formula & space group & case & theory & remark & ⁷³Ge Fermi contact hyperfine interaction [MHz] & ⁷³Ge anisotropic hf coupling A_aniso (A∥ = A_iso + 2A_aniso) [MHz] \\
\hline
diamond-cubic Ge & Fd-3m & In on Ge's site next to a vacancy of Ge, at the measured lattice, charge 0, spin 1/2, about C2h symmetry, nucleus: Ge with 4 Ge at 2.45 to 2.46 Å, 8.22 Å from the atom with the most spin, mean of 2 alike & r2SCAN on HSE06 geometries & probably depends on the cell's size; sensitive to the k-mesh; the isotropic part lacks core polarization & -6.69 & -0.15 \\